Task: estimate the AM05+U result for LiCdBN2 in I-4m2, tetragonal.
Answer: Debye temperature from elastic constants 322.9 K

Task: estimate the DFT-PBEsol result for CsCuSe in Cmcm, orthorhombic.
Answer: Debye temperature from elastic constants 122.6 K

Q: What does DFT (r2SCAN) give for Zr2Ti2Au in Cmmm, orthorhombic?
A: The Debye temperature from elastic constants is 289.8 K.

Q: What does optB88-vdW give for MnCo2In in Fm-3m, cubic?
A: The Debye temperature from elastic constants is 368.4 K.

Task: estimate the DFT (r2SCAN) result for Ni3Cu3Ga2 in Pmmm.
Answer: Debye temperature from elastic constants 424.1 K

Q: What does DFT-PBEsol give for RhAg3Cu4 in P2/m, monoclinic?
A: The Debye temperature from elastic constants is 316.2 K.

Q: What does DFT (r2SCAN) give for Mg2GaN in R-3m, rhombohedral?
A: The Debye temperature from elastic constants is 427.6 K.

Task: estimate the optB88-vdW result for Sn (elemental tin) in P63/mmc, hexagonal.
Answer: Debye temperature from elastic constants 194.5 K
In experiments on Sn (I41/amd), the Debye temperature is 200 K (calorimetric, limit T to 0 K).

Task: estimate the hybrid DFT (HSE06) result for Cd2NiC10N4O8H14Cl4 in P-1.
Answer: Debye temperature from elastic constants 270.3 K

Q: What does PET-OMat-S (machine-learned potential) give for V2Al in Fmmm, orthorhombic?
A: The Debye temperature from elastic constants is 414.7 K.

Q: What does DFT-PBEsol give for La3Au2Sn4 in C2/m, monoclinic?
A: The Debye temperature from elastic constants is 215.3 K.

Task: estimate the DFT-PBEsol result for K2TeO4 in I4/mmm.
Answer: Debye temperature from elastic constants 419.0 K

Task: estimate the DFT-PBEsol result for Ni2FeCo in I-4m2, tetragonal.
Answer: Debye temperature from elastic constants 529.4 K

Q: What does SevenNet-l3i5 (machine-learned potential) give for Ga2BNP2 in Cm, monoclinic?
A: The Debye temperature from elastic constants is 429.6 K.

Task: estimate the DFT (r2SCAN) result for Ag7Ni in C2/m, monoclinic.
Answer: Debye temperature from elastic constants 227.7 K

Q: What does DFT-PBEsol give for Zr4Ga3Al in Pmm2?
A: The Debye temperature from elastic constants is 395.3 K.

Q: What does DFT (r2SCAN) give for ZrPt3 in I4/mmm, tetragonal?
A: The Debye temperature from elastic constants is 316.9 K.

Q: What does DFT-PBEsol give for C6H28N6S6Pb2 in P-1?
A: The Debye temperature from elastic constants is 225.7 K.

Q: What does DFT (r2SCAN) give for Mg3Hg2Se2Te3 in Imm2, orthorhombic?
A: The Debye temperature from elastic constants is 171.4 K.

Q: What does optB88-vdW give for Cu2ZnTiS4 in I-4, tetragonal?
A: The Debye temperature from elastic constants is 278.8 K.

Q: What does DFT-PBEsol give for ordered Ba0.5Sr0.5Cd in R3m, rhombohedral (keeping the BaSrZn2 lattice)?
A: The Debye temperature from elastic constants is 85.55 K.

Task: estimate the DFT (r2SCAN) result for NbP (niobium monophosphide) in Pnma, orthorhombic.
Answer: Debye temperature from elastic constants 520.7 K

Q: What does DFT-PBEsol give for Sc3Ru2Zn4 in C2/m, monoclinic?
A: The Debye temperature from elastic constants is 288.1 K.

Task: estimate the MACE-MPA-0 (machine-learned potential) result for Mg2GdCu in I4/mmm, tetragonal.
Answer: Debye temperature from elastic constants 198.8 K